Calculated properties

Hf4CuGeN2 (P-6m2) by PBEsol => volume per atom 14.7 Å3/atom
HgTe (F-43m), +1% uniaxial strain along [111] by HSE06 => E$_{strain}$ 0.086 meV per atom, axial stress under uniaxial loading (tensile positive) 0.555 GPa
VGaF$_6$ (vanadium gallium fluoride) (R-3, No. 148), +1.5% biaxial strain in the (0001) plane by HSE12s (remark: without LO-TO splitting) => highest optical phonon frequency at Γ 694 cm-1
NbZn2Si (P4/mmm) by PBEsol => bulk modulus K 146 GPa
ordered Ta$_{0.8}$Nb$_{0.2}$W (P4/mmm, No. 123) by HSE06 => formation energy per atom -0.09 eV per atom
NbRuSi (P-6m2), +3% biaxial strain in the (10-10) plane by PET-OMat-S (machine-learned potential) => lowest ω$_{opt}$(Γ) (< 0 if imaginary) 107.5 cm-1
PdSnS$_2$ (palladium tin sulfide) (R-3m, No. 166) by WC => volume per atom 18.6 Å3/atom
SrZrAs$_2$O$_8$ (C2/m, No. 12) by BLYP => volume per atom 16.3 Å3/atom
CaZnPN (P4/nmm, No. 129), on the lattice of CaNiPN by r2SCAN => average DOS within approximately ±0.2 eV of the Fermi level 0.139 states/eV per atom
intermetallic V$_3$MoRu$_2$ (P4/mmm, No. 123) by r2SCAN+SOC => average DOS within approximately ±0.2 eV of the Fermi level 0.906 states/eV per atom
YGe2 (P6/mmm), on the lattice of YSi2 by r2SCAN => lowest ω$_{opt}$(Γ) (< 0 if imaginary) -87.07 cm-1
Sr$_2$NF (strontium nitride fluoride) (Fd-3m, No. 227) by LDA => formation energy per atom -2.39 eV per atom
PbCrF$_6$ (lead chromium fluoride) (R-3, No. 148) by vdW-DF-C09 => average DOS within approximately ±0.2 eV of the Fermi level 0.849 states/eV per atom, DOS spin polarization near E$_F$ 100 %, largest local magnetic moment (spin contribution) 1.851 Bohr magnetons
CaOCl (C2/m, No. 12) by r2SCAN => electron band mass 1.78 m₀
intermetallic Nb$_2$Pd$_3$ (Immm, No. 71), +1.5% uniaxial strain along [010] by PBEsol => lowest ω$_{opt}$(Γ) (< 0 if imaginary) 85.97 cm-1
ZrSnSSe$_3$ (P3m1, No. 156), at 1 GPa by r2SCAN+D3(BJ) => computed lowest direct bandgap 1.263 eV